Computed values

Formula	System	Theory	Remark	Result
α-cristobalite SiO₂(101) slab with single (Q3) silanols at a coverage of 4.9 nm⁻²	surface O atom (bonded to Si, and to Si of the adsorbate; 0.3 Å below the adsorbate-free surface's top heavy atom) beside the adsorbed product of the step O-SiMe(OMe)2* + O3 → O-Si(OMe)2(OOOMe)* (earlier: SiMe(OMe)3 binds at O-H and loses OMe as MeOH), coverage 0.61 per nm²	PBEsol ΔSCF on r2SCAN+rVV10 geometries	its lab check passed, but had no case like this; the product may have lower forms	O 1s binding energy (referenced to the vacuum level of the adsorbate-free surface, calibrated to one measured line) 538.25 eV; O 1s core-level shift with respect to the substrate line 0.31 eV
gas-phase abstraction Mo((CH3)3CN)2Cl2 + H → Mo(CH3C(CH2)(CH3)N)((CH3)3CN)Cl2 + H2	-	ωB97X-D3(BJ)	a species has a lower, rearranged form	q_Hirshfeld(Mo) in product 1 0.70 e